Simulation summary

crystal  case  functional  remark  result
α-cristobalite SiO2(101) with 4.9 single silanols per nm²  band of the O-H stretch of OH bonded to Si (the lower in wavenumber of 2 such; 2 modes per cell) at the reacting site after the step O-HfCl3* + Me2NNH2 → O-HfCl2(NHNMe2)* + HCl (earlier: HfCl4 binds at O-H and loses Cl as HCl), 1.6 nm² cell  rev-vdW-DF2  the product may have lower forms  mean bond length ⟨r⟩ of the stretching bonds 0.973 Å
(0001) face of beta-Si3N4 carrying 6.0 NH2 sites and 6.0 NH sites per nm²  band of the antisymmetric N-H stretch of weakly hydrogen-bonded NH2 bonded to Hf and Si (mixed with the N-H stretch of weakly hydrogen-bonded NH bonded to two Si; one mode per cell) at the reacting site after the step N-H* + Hf(NMe2)4 → N-Hf(NMe2)3* + HNMe2, 1.5 nm² cell  r2SCAN+rVV10  the product may have lower forms  mean bond length ⟨r⟩ of the stretching bonds 1.016 Å; Cartesian force constant of the bonded pair projected onto the bond axis 39.9 eV/Å²; relative contribution of the named vibration to the band 80 %; hydrogen-bonded H···C separation 2.55 Å